DFT results

Q: What does ωB97M-V//r2SCAN+rVV10 give for the ligand transfer F* + AlCl(CH3)2 → Cl* + AlF(CH3)2, which hands Cl to a top Hf atom (originally bonded to 5 F and 3 O; already with 1 Cl in place of as many F) on fluorinated m-HfO₂(-111) with 18.3 F/nm² (surface area of 1.31 nm² per cell) (remark: r2SCAN+rVV10 missed its lab check on barriers; a lower path may exist; the starting surface has a lower form; the surface is metastable, as it has a lower form)?
A: The activation barrier (from the adsorbed state) is 0.76 eV, the transition-state energy (relative to the separated reactants) is -0.72 eV and the reverse barrier (from the adsorbed products) is 0.19 eV.

Task: estimate the scalar-relativistic r2SCAN result for an isolated pair of neutral Cu and Pb atoms (lowest electronic state found, the interaction energy over the bare nuclei's repulsion) (remark: not checked against measurements; lacks spin-orbit coupling, which matters here).
Answer: screening function (1.6 Å apart) 0.000536, screening function (1.8 Å apart) 0.000163, screening function (2 Å apart) -2.27e-05 and screening function (2.2 Å apart) -0.000112

Task: estimate the r2SCAN result for Pca2₁ HfO₂ with 6.25% Ce on the cation sites (Hf₃₀Ce₂O₆₄ SQS (one configuration), (111) film strained biaxially by -2%, collective polarization reversal, anions crossing the cation planes, Pbcm-mediated) (remark: not checked against measurements).
Answer: switching barrier 160.9 meV per formula unit, energy of the reversed state relative to the start, with the dopants left in place 6.0 meV per formula unit and spontaneous polarization (half the charge switched along c) 68.9 μC/cm²

Task: estimate the transition-state theory on PBE0-D3(BJ) result for the gas-phase reaction SiMe3(NEtMe) → SiMe3(NHMe) + C2H4 (remark: not checked against measurements).
Answer: log10 of the high-pressure rate constant in s⁻¹ (200 °C) -16.9, log10 of the high-pressure rate constant in s⁻¹ (300 °C) -11.6 and log10 of the high-pressure rate constant in s⁻¹ (400 °C) -7.9

Task: estimate the harmonic transition-state theory on r2SCAN+rVV10//rev-vdW-DF2 result for CH₃NC(CH₂)NCH₃_ads → CH₃NC(CH₂)NCH₂_ads + H_ads on silicon-terminated NiSi₂(111) (remark: the same calculation in rev-vdW-DF2 missed its lab check on barriers; the barrier may be too low, as DFT didn't follow the whole path).
Answer: log10 of the forward rate constant in s⁻¹ (200 °C) 1.6, log10 of the forward rate constant in s⁻¹ (300 °C) 3.6, log10 of the forward rate constant in s⁻¹ (400 °C) 5.1 and log10 of the backward rate constant in s⁻¹ (300 °C, per site at unit coverages) 4.6

Q: What does r2SCAN give for cleavage along the (110) plane of zinc selenide (F-43m) (both surfaces Zn–Se terminated, initial interplanar distance 2.00 Å at the cleavage plane)?
A: The rigid separation energy (at a rigid opening of 0.15 Å) is 0.052 J/m², the rigid separation energy (at a rigid opening of 0.3 Å) is 0.175 J/m², the rigid separation energy (at a rigid opening of 0.45 Å) is 0.333 J/m², the rigid separation energy (at a rigid opening of 0.6 Å) is 0.501 J/m², the rigid separation energy (at a rigid opening of 0.8 Å) is 0.718 J/m² and the rigid separation energy (at a rigid opening of 1.05 Å) is 0.950 J/m².

Task: estimate the B2GP-PLYP-D3(BJ)//ωB97X-D3(BJ) result for the gas-phase ion-pair formation e⁻ + MoOF2 → MoOF⁺ + F⁻ + e⁻ (remark: not checked against measurements).
Answer: thermochemical threshold energy at 0 K 10.61 eV

Task: estimate the ωB97X-D3(BJ) result for gaseous In(vinyl)2⁺ (singlet, cation of: divinylindium).
Answer: Hirshfeld charge on the In atom 0.93 e and Hirshfeld charge on each vinyl ligand 0.03 e

Q: What does rev-vdW-DF2 give for the reaction HCOOH* + I* → HCOO* + HI* on Mo(111)?
A: The O-H distance in the transition state (breaking bond) is 1.63 Å, the H-I distance in the transition state (forming bond) is 1.75 Å, the magnitude of the transition state's imaginary frequency (rigid slab) is 281 cm-1, the net Bader charge on the adsorbate in the transition state is -0.80 e and the zero-point correction to the forward barrier is -0.12 eV.

Task: estimate the ωB97X-D3(BJ) result for an intermediate complex in the gas-phase oxidative addition reaction of RhCl(CO) with Si₂H₆ yielding Rh(SiH₃)₂Cl(CO) (on the triplet surface, with both reactant-side and product-side bonds).
Answer: Si-Si distance (bond that the reaction breaks) 2.31 Å, Si-Si Mayer bond order (bond that the reaction breaks) 0.92, Rh-Si distance (bond that the reaction forms) 2.67 Å and Rh-Si Mayer bond order (bond that the reaction forms) 0.32

Task: estimate the r2SCAN result for a Zn atom (bonded to 4 O at 1.89 to 1.98 Å) in InGaZnO₄ in the amorphous state (pristine structure from quench run 1) (remark: such values missed their lab check; a learned potential made the glass).
Answer: quadrupole coupling C_Q of ⁶⁷Zn -12.3 MHz and field-gradient asymmetry η 0.23

Q: What does scalar-relativistic r2SCAN give for the isolated neutral Kr–Xe diatomic system (for the lowest-energy unrestricted determinant found)?
A: The net number of unpaired spins (2.2 Å apart) is 0.00, the net number of unpaired spins (2.4 Å apart) is 0.00, the net number of unpaired spins (2.6 Å apart) is 0.00, the net number of unpaired spins (2.8 Å apart) is 0.00, the net number of unpaired spins (3 Å apart) is 0.00 and the net number of unpaired spins (3.25 Å apart) is 0.00.